Simulation summary

Q: What does r²SCAN+rVV10 give for TlInSn2S4 (C2/m)?
A: The D_calc is 5.84 g/cc, the energy relative to competing phases is 10 meV per atom and the cohesion energy is 3.64 eV/atom.

Q: What does r²SCAN give for triclinic K₂NaSi₃B₂O₁₀Cl (P1)?
A: The E_f is -2.69 eV/atom.

Q: What does r²SCAN+rVV10 give for orthorhombic magnesium chlorite (Mg(ClO₂)₂) (Ccce)?
A: The D_calc is 3.01 g/cc and the cohesion energy is 2.99 eV/atom.

Task: estimate the HSE06+D3 result for 1T-PtSe2 (P-3m1).
Answer: D_calc 10.25 g/cc
In the lab, it shows a density of 9.53 g/cm³.

Q: What does r²SCAN, of the electrons alone, at long wavelengths give for triclinic Rb₂I₆BrCl (P1)?
A: The birefringence δ is 0.688 and the RI is 2.038.

Q: What does r²SCAN, for the best-conducting or the mean polarisation give for ThCr2Si2-type BaPd₂As₂?
A: The lowest plasmon energy for the electric field along the most conductive direction or averaged over directions is 3.01 eV.

Task: estimate the PBEsol result for rhombohedral La₃Th₅P₈ (R-3m).
Answer: mean linear thermal expansion coefficient at 300 K (full QHA, PBEsol) 6.9 ppm/K and magnitude ratio of negative to positive mode contributions to the CTE at 300 K (PBEsol) 2 %

Task: estimate the Boltzmann equation in r²SCAN result for elpasolite (dipotassium sodium hexafluoroaluminate) (temperature: 300).
Answer: isotropic average of the lattice thermal conductivity at 300 K at the r2SCAN level 1.94 W/(m K), r2SCAN BTE phonon thermal conductivity κ_ph in the direction of poorest heat conduction at 300 K 1.94 W/(m K), lattice thermal conductivity anisotropy ratio κ_max/κ_min at 300 K (BTE, r2SCAN) 1.00, mean ratio of phonon line width to phonon frequency at 300 K (DFT-BTE, r2SCAN) 6.2 % and relative coherence contribution to the lattice thermal conductivity at 300 K (BTE, r2SCAN) 15 %

Q: What does a fit to the RPA's screening (on r²SCAN's bands) give for monoclinic rubidium thiocyanate (RbSCN) (Cm)?
A: The inverse range of the dielectric screening is 1.26 Å⁻¹.

Task: estimate the r²SCAN, for the best-conducting or the mean polarisation result for tetragonal Rh₅Zn₂Ga₃₇ (P422) (wavelength: 633, thickness: 10).
Answer: lowest plasmon energy for the electric field along the most conductive direction or averaged over directions 14.92 eV

Task: estimate the the Bethe-Salpeter equation (on r²SCAN's bands, from G0W0's gap) result for švenekite (calcium dihydrogen arsenate).
Answer: calculated first bright exciton energy (based on the G0W0 gap) 6.42 eV

Task: estimate the HSE06 result for triclinic Er₄Hf₃O₁₂ (P-1) (remark: 4f levels left out).
Answer: calculated minimum direct band gap 6.29 eV